Simulation summary

Within PBEsol, YScAlN3 (space group I4mm) is found to have an average volume per atom of 11.7 Å3/atom.
Within SevenNet-0 (machine-learned potential), C2HfSi (space group P3m1) is found to have a B_0 of 194 GPa.
Fe2Mn (space group Fmmm) was studied in PBE, where its density of electronic states g(E) within roughly 0.2 eV on either side of the Fermi level equals 1.163 states/eV per atom, its Fermi velocity averaged over the Fermi surface equals 2.976 10⁵ m/s, its spin polarization P close to the Fermi level equals 48.41 % and its largest local magnetic moment (spin contribution) equals 2.146 μ_B.
MgO6Sn5 (space group P4mm) (+1.5% biaxial strain in the (001) plane) was studied in CHGNet 0.3.0+D3(BJ) (machine-learned potential), where its strain energy equals 2.193 meV per atom and its half-trace of the in-plane stress tensor (compression negative) equals 1.139 GPa.
Within PBEsol, ordered Sn0.25Si0.75O2 (space group R3m) is found to have an E_form of -2.41 eV atom⁻¹.
Within LAK, Ni2Si3Ti2Zr (space group Pm) is found to have an average volume per atom of 15.0 Å3/atom.
Sc2YAlO6 (space group R3) was studied in MACE-MPA-0 (machine-learned potential), where its frequency of the lowest Γ-point optical mode (negative values denote imaginary frequencies) equals 167.4 1/cm.
Within SevenNet-l3i5 (machine-learned potential), ScYAl2O6 (space group P-3m1) is found to have an average volume per atom of 11.3 Å3/atom.
KLaO6Ti2 (space group Pmm2) (+2.4% uniaxial strain along [001]) was studied in PBE, where its average volume per atom equals 12.5 Å3/atom.
Within r2SCAN, β-pyrochlore O6Os2Rb is found to have a density of electronic states g(E) within roughly 0.4 eV on either side of the Fermi level of 0.593 states/eV per atom.
Within EAM (force field), Co2NiPt3 (space group C2/m) (-0.5% biaxial strain in the (001) plane) is found to have a strain energy of 0.432 meV per atom and a half-trace of the in-plane stress tensor (compression negative) of -1.088 GPa.
Within PBEsol, kyawthuite (bismuth antimonate) (+3.6% shear strain between [010] and [001]) is found to have an electron effective mass m* of 0.71 m0.
Within AM05, perovskite rubidium manganese fluoride (-1% biaxial strain in the (001) plane) is found to have a magnetic moment of 0.00 Bohr magnetons per atom.
Within PBE, CaWO4 (space group I41/a) (-1% biaxial strain in the (001) plane) is found to have a lattice parameter a of 5.261 Å, a lattice constant c of 11.62 Å, a density of 5.948 g cm⁻³, an average distance from each atom to its closest neighbor of 1.919 Å, a minimum first-shell distance around Ca of 2.475 Å and a longest Ca–neighbour distance in the first coordination sphere of 2.477 Å. In the lab, unstrained CaWO4 (scheelite, I41/a) shows a = 5.243, c = 11.376 Å (single crystal, single-crystal X-ray diffraction) and a density of 6.1 g/cm³ (single crystal).
ordered GaTe0.5Se0.5 (space group P-6m2) (P-6m2 order with 35% unlike pairs) was studied in PET-OMAD-S+D3(BJ) (machine-learned potential), where its average volume per atom equals 25.3 Å3/atom.
sinoite (disilicon dinitride oxide) was studied in HSE06, where its calculated minimum direct band gap equals 6.527 eV.
Within PBEsol, iron chromium sulfide (space group Fd-3m) (+2.4% uniaxial strain along [110], other dimensions held) is found to have an average distance from each atom to its closest neighbor of 2.277 Å, a minimum first-shell distance around Fe of 2.236 Å and a longest Fe–neighbour distance in the first coordination sphere of 2.247 Å.
InNb6Sn (space group Pm-3) was studied in PET-OMat-S (machine-learned potential), where its frequency of the lowest Γ-point optical mode (negative values denote imaginary frequencies) equals 65.49 1/cm.
lanthanum yttrium oxide (space group P3m1) (+2.4% biaxial strain in the (0001) plane) was studied in PBE, where its strain along the (0001) plane normal equals -2.725 %.
Within MACE-MPA-0 (machine-learned potential), 211 MAX phase AlCHf2 is found to have an average volume per atom of 16.6 Å3/atom.
Within PBE, Hg2SSe (space group P-4m2) (remark: without LO-TO splitting) is found to have a highest phonon wavenumber at q = 0 (without LO–TO splitting) of 209 1/cm.
Sc4InN5 (space group Immm) was studied in PBEsol, where its transverse elastic wave velocity in the polycrystal equals 5.183 km s⁻¹ and its θ_D^el equals 757.7 K.
Within PBEsol, InGaAl2Sb4 (space group Cm) (+1% uniaxial strain along [001]) is found to have an average volume per atom of 30.3 Å3/atom.
Within PBE, Ca2O5V2 (space group Pbam) (remark: not the ground state) is found to have a density of electronic states g(E) within roughly 0.4 eV on either side of the Fermi level of 0.520 states/eV per atom, a spin polarization P close to the Fermi level of 58.59 % and a largest local magnetic moment (spin contribution) of 1.538 μ_B.